Simulation summary

According to HSE06, Na3In3RhO8 in R-3m has a calculated least direct gap of 1.68 eV.